Calculated properties

According to HSE06 on r2SCAN geometries, an O atom (bonded to 3 In and 1 Zn; 3.60 Å from the defect) at interstitial H (charge -1; as a hydroxyl; nearest metals In at 2.6 Å, In at 2.7 Å, Ga at 2.8 Å, In at 2.8 Å and In at 3.0 Å) in InGaZnO₄ quenched into the amorphous state at 270 K ps⁻¹ (remark: such values missed their lab check; a learned potential made the glass; metals trap two of the electrons, and in HSE06 such forms are almost never as stable as charge +1; includes a lasting rearrangement of the glass) has a quadrupole coupling C_Q of ¹⁷O of 1.92 MHz.